First-principles data

| formula | symmetry | case | method | remark | result |
|---|---|---|---|---|---|
| amorphous gallium-zinc oxide (1:2 Ga:Zn) | - | O atom (of a hydroxyl; neighbours Zn at 2.06 Å (which has 4 O), Zn at 2.21 Å (4 O), Zn at 2.30 Å (5 O); H at 0.973 Å; 0.97 Å from the defect) at interstitial H (charge +1; as a hydroxyl; nearest metals Zn at 2.5 Å, Zn at 2.5 Å, Zn at 2.7 Å, Zn at 2.9 Å and Zn at 3.2 Å) | LAK ΔSCF on r2SCAN geometries | a learned potential made the glass; includes a lasting rearrangement of the glass; without the cell's charged background, about 0.2 eV higher per unit of positive charge | core-electron binding energy shift ΔCEBE of O 1s from the O mean in the defect-free film 1.16 eV |
| unsaturated Si bond on an Si atom bonded to one Ge, one O and one Si near the interface of HfO2/SiO2 on Si0.75Ge0.25(001) with the in-plane lattice constant of Si | - | 0.6 Å into the Si0.75Ge0.25 from interface 1, the upper (001) face of Si0.75Ge0.25 against SiO2, total charge 0, reaction: Si• + H2S → Si-SH + H | HISS + transition-state theory with a kT/h prefactor | one path at one site in one model; the released atom ends up bonded, not free; an end point may not be fully relaxed; more than one step, with one saddle converged; the path dips below its end; not checked against measurements | log10 k_−1 (k_−1 in s⁻¹, reverse step, ZPE-corrected) at 125 °C 7.8; log10 k_−1 (k_−1 in s⁻¹, reverse step, ZPE-corrected) at 400 °C 10.1 |
| hydroxylated α-cristobalite SiO2(101) (single silanols, 4.9 OH/nm²) | - | N atom (in a molecule with no bond to the surface; bonded to 2 H and C; accepting an H bond from O, donating an H bond to O) of intact adsorbed BuNH2, coverage 0.61 per nm² | r2SCAN ΔSCF on r2SCAN+rVV10 geometries | its lab check passed, but had no case like this | N 1s BE (vs. E_vac of the adsorbate-free surface, one-point calibration to experiment) 405.33 eV |
| SiH4 on GaN(10-10) with full NH2 coverage of the top Ga atoms and full H coverage of the top N atoms (one per atom) | - | coverage 1.01 per nm², intact | HSE06-D3//r2SCAN+rVV10 | not checked against measurements | Ead (negative values indicate attraction to the surface) -0.34 eV |
| gaseous RuCpMe | - | name: (cyclopentadienyl)(methyl)ruthenium | ωB97M-V//ωB97X-D3(BJ) | - | energy of the optimised cation relative to the vertically ionised molecule -0.30 eV |
| wurtzite-structure Al0.67Sc0.33N containing 4.17 at.% magnesium and 4.17 at.% titanium relative to total cations | - | stress-free, one quasi-random Al28Sc16Ti2Mg2N48 cell | r2SCAN meta-GGA | - | √(C33^D/ρ) 8.55 km s⁻¹ |
| gamma-TiCu | P4/nmm | - | r2SCAN + SOC | not checked against measurements | ballistic conductance per unit area across the (001) plane 0.506 ×10¹⁵ S/m²; ballistic conductance per unit area across the (100) plane 0.730 ×10¹⁵ S/m²; ballistic conductance per unit area across the (110) plane 0.701 ×10¹⁵ S/m²; ballistic conductance per unit area across the (101) plane 0.704 ×10¹⁵ S/m²; ballistic conductance per unit area across the (111) plane 0.688 ×10¹⁵ S/m²; orientation-averaged ballistic conductance per unit area 0.666 ×10¹⁵ S/m² |
| gas-phase reaction CH3I → CH3 + I | - | - | a collision-limit estimate on ωB97M-V//PBE0-D3(BJ) with Lindemann falloff | not checked against measurements | log10 of the upper-bound first-order rate constant (s⁻¹) at 300 °C under 100 Pa of N2 -8.7 |
| MoOF2* → MoF2* + O* on Mo(111) | - | - | rev-vdW-DF2 | this method missed its lab check | reaction barrier measured from the adsorbed reactant 0.78 eV |
| bare C54-phase TiSi2(001) | - | reaction AcOH → C2H3O2* + H* (by C-H scission; AcOH = acetic acid), 1.57 nm² cell | optB88-vdW//r2SCAN+rVV10 | r2SCAN+rVV10 missed its lab check on barriers; the slab has a lower form | apparent barrier (transition state vs. separated reactants) -0.42 eV |
| post-reaction complex of the ligand exchange TiCl4 + AlH(CH3)2 → TiHCl3 + Al(CH3)2Cl in the gas phase | - | singlet | PW6B95-D3(BJ)//ωB97X-D3(BJ) | not checked against measurements | relative enthalpy at 298 K (vs. separated reactants) -83.6 kJ mol⁻¹ |
| F_O defect in amorphous In2O3 | - | at an O site originally bonded to In at 2.13 Å, In at 2.14 Å, In at 2.31 Å, In at 2.34 Å, Fermi level at the conduction band minimum, against ½F2 and ½O2 | HISS | a learned potential made the glass; not checked against measurements; one site in one model; the ion has left its site, so it's more like an interstitial near a neutral vacancy | energy of formation for charge state -1 -0.36 eV |
| amorphous HfO2 with 6.7 OH per nm² | - | band of the bend of OH bonded to Hf (mixed with the bend of OH bonded to two Hf; the higher in wavenumber of 2 such; one mode per cell), 1.2 nm² cell | r2SCAN+rVV10 | not checked against measurements; one small patch, and a learned potential made the glass | IR intensity per cell with the field normal to the surface 33 km/mol |
| 4H-SiC | - | (C_Si–H_i) defect complex, on the quasi-cubic site of Si, net spin 1 μB at charge 0 and 0 μB at charge -1 | HISS | this method missed its lab check | (0/−) charge transition level above the VBM 2.99 eV; (0/−) charge transition level below the CBM 0.69 eV |
| perovskite polymorph of CaTiO3 | - | (001) film clamped to the lattice of SrVO3, space group P21/m, pseudocubic axes a ≤ b | PBEsol on r2SCAN+rVV10 geometries | not checked against measurements | mean O Born charge Z* parallel to a -3.14 e; bb component of the Born effective charge tensor averaged over O sites -3.14 e; mean cc component of the Born effective charge tensor of O -3.15 e |
| amorphous InGaZnO4 | - | Zn atom (bonded to 4 O at 1.93 to 2.03 Å) (the higher in coupling of 2 such), defect-free, quenched sample 8 | r2SCAN meta-GGA | such values missed their lab check; a learned potential made the glass | ⁶⁷Zn C_Q 16.7 MHz; η (EFG) 0.39 |
| gaseous Hacnac⁻ | - | doublet, anion of: 4-methylamino-3-penten-2-one | ωB97X-D3(BJ) | more diffuse functions might bind the anion more; the ion is at best metastable | length of the N–H bond 1.025 angstrom; length of the C–O bond 1.290 angstrom |
| the reaction cyclo[CCCHCHCHCH]* → CCHCHCHCHC* on Ir(111) | - | - | optB88-vdW//rev-vdW-DF2 | not checked against measurements | reaction energy with each species adsorbed separately -0.36 eV |
| the reaction SiH2OC(CH3)(CHC(CH3)(O))* → SiHOC(CH3)(CHC(CH3)(O))* + H* on Ru(0001) | - | - | harmonic transition-state theory on optB88-vdW//rev-vdW-DF2 | the same calculation in rev-vdW-DF2 missed its lab check on barriers | log₁₀ of the forward rate constant kf (s⁻¹) at 200 °C 13.0; log₁₀ of the forward rate constant kf (s⁻¹) at 300 °C 13.1; log₁₀ of the forward rate constant kf (s⁻¹) at 400 °C 13.1; log10 of the reverse rate constant in s⁻¹ at 300 °C, per site at unit coverages 12.0 |
| gas-phase reaction SbCl3(C2H4) → SbCl3 + C2H4 | - | - | ωB97M-V//PBE0-D3(BJ) | not checked against measurements; a ligand is only loosely held | BDE at 298 K 14.6 kJ mol⁻¹; free energy change ΔG for the reaction at 298 K, 1 bar -19 kJ mol⁻¹; free energy change ΔG for the reaction at 500 K, 1 bar -45 kJ mol⁻¹; free energy change ΔG for the reaction at 700 K, 1 bar -71 kJ mol⁻¹ |
| Al-terminated θ-CuAl2(110) / Si-terminated fluorite CoSi2(111) junction | - | listed from the bottom up, matched at 4:7 surface cells, strained by up to 1.8%, each crystal's close-packed rows turned from the last one's by 9° | PBEsol + Landauer transport | the same calculation in r2SCAN missed its lab check on sharp joins of pure metals; an idealized interface; may not be converged; a lower structure may exist | area-specific resistance 1.98 fΩ m²; mode-averaged reflection probability of electrons injected from the bottom CuAl2 electrode 65.8 %; average reflection probability of electrons arriving from the overlying CoSi2 61.6 %; areal Landauer conductance 0.3222 ×10¹⁵ S/m² |
| AlN(0001) slab in which three of every four top aluminum atoms carry NH2 and the fourth carries NH3 | - | HfCl4 adsorbed, 1.00 nm² cell | ωB97M-V//r2SCAN+rVV10 | not checked against measurements; the polar slab has an unscreened field | adsorption energy for molecular (undissociated) adsorption, negative if favourable -1.92 eV |
| the aqueous equilibrium [Cu(H2O)6]²⁺ + CH3O3S⁻ ⇌ [Cu(CH3O3S)(H2O)5]⁺ + H2O | - | ligand, in any protonation state: methanesulfonate | PBE0-D3(BJ)/SMD//B3LYP-D4 with no outer waters | the same calculation in ωB97M-V/SMD missed its lab check; the method's mean absolute error on like measurements is 8.8 log units | log stability constant (log₁₀ K) at 25 °C 3.1 |
| amorphous SiOₓ with x = 1.5 (modelled as Si44O66) | - | one H2 molecule, at one cell's bottleneck, in a ring of 7 Si and 7 O atoms, centred 2.29 Å from the nearest atom of the undisturbed glass, closest contact H to O 2.36 Å | r2SCAN on r2SCAN+rVV10 geometries | not checked against measurements; the glass is a bond-switching model | permeation barrier (highest point on the lowest-barrier path through the glass, relative to the free gas) 0.39 eV; bottleneck energy of the easiest diffusion path through the glass, relative to the most stable site 0.44 eV |
| anatase TiO2 | - | Fe_Ti, in its lowest form at each charge | HSE06 hybrid DFT | an unsure charge correction; the supercell may bias an open shell's anisotropy; not checked against measurements | formation enthalpy change ΔHf of the defect (q = -1, EF = E_VBM) at +1.5% hydrostatic volumetric strain -38 meV; strain-induced shift in formation energy under +2% in-plane biaxial strain on (001), q = -1, EF = E_VBM -124 meV; change in defect formation energy at +1% strain under uniaxial stress along [100], charge state -1, Fermi level at the VBM -23 meV |
| reaction H2O2 + Si(GeH3)(OSiH3)3 → H2O + Si(OGeH3)(OSiH3)3 in aqueous solution | - | undissociated molecules at 1 mol/L in pure water, no explicit solvent | ωB97M-V/C-PCM//B3LYP-D4 | checked against only a few measurements | free-energy change ΔG from reactants to products at 25 °C -470.5 kJ mol⁻¹ |
| Hf0.5Zr0.5O2:Yb (Pca2₁, 12.5% cation-site substitution, 3.12% of O sites vacant for charge balance) | - | stress-free, one quasi-random Hf14Zr14Yb4O62 cell | DFT-LDA | not checked against measurements | BH 225 GPa; Hill-averaged shear modulus 91 GPa |
| bulk GaAs (F-43m) in which 3.7% of the arsenic sites are occupied by tellurium (impurity density 8.1×10²⁰ cm⁻³) | - | periodic array of neutral dopants, at the undoped r2SCAN lattice, no spin-orbit coupling | LAK on r2SCAN geometries | the same calculation in HSE06 missed its lab check | calculated bandgap shift upon doping, measured between the host-like band edges 0.024 eV |
| WS2/MoS2/WS2 trilayer with AbA CaC AbA stacking | - | sites lettered from the bottom, anions in capitals, strained to a common lattice | r2SCAN+rVV10 | not checked against measurements | a-axis lattice constant 3.173 angstrom; WS2 layer biaxial strain -0.02 %; MoS2 layer biaxial strain 0.05 %; interlayer binding energy per interface 21.96 meV Å⁻²; electrostatic potential step Δφ across the slab (vacuum above minus below) 0.0 mV; 2D electric polarization along the upward surface normal 0.000 pC/m |
| gaseous SiO | - | name: silicon monoxide | binary-encounter-Bethe (BEB) theory on Hartree-Fock orbitals with an ωB97M-V threshold | not checked against measurements | kiz (Maxwellian, Te = 2 eV) 7.7e-17 m³/s; kiz (Maxwellian, Te = 3 eV) 7.8e-16 m³/s; kiz (Maxwellian, Te = 5 eV) 5.7e-15 m³/s; kiz (Maxwellian, Te = 10 eV) 3.1e-14 m³/s |
| aqueous cleavage of the B-O bond of B(OH)2-OSi(OH)3 (a cluster model of borosilicate glass) by water (helped by H2PO4⁻) | - | 3 further explicit waters, etchant at 1 mol/L, associative path | PBE0-D3(BJ)/SMD//B3LYP-D4 | this method missed its lab check | Gibbs energy ΔG of the post-reactive complex relative to the reactants at infinite separation (25 °C) -10.4 kJ mol⁻¹ |
| the reaction N2* → 2 N* on Cu(111) | - | - | r2SCAN+rVV10//rev-vdW-DF2 | not checked against measurements | reaction energy with each species adsorbed separately 2.29 eV |